Calculated properties

Crystal; System; Theory; Height of Ni above the clean surface's top atoms [Å]; Displacement of Ni from the lattice site [Å]; Distance from Ni to the nearest Si [Å]; Bader charge of Ni [e]; Largest displacement of a host atom [Å]
Ni in place of one Ti atom 5.1 Å below the Si/Ti-terminated TiSi(210) surface; axes b < c < a; rev-vdW-DF2; -5.13; 0.03; 2.46; -0.16; 0.12